Within HISS+SOC, a (100)-oriented Cs2AgAuCl6 surface (space group I4/mmm) (10.8 Å slab) is found to have a calculated minimum vertical band gap of 2.732 eV.